Simulation summary

| Formula | Space group | Functional | Density of states within about 0.2 eV of the Fermi level [states/eV per atom] |
|---|---|---|---|
| Ti4FeAl5 | P4/mmm | WC | 0.894 |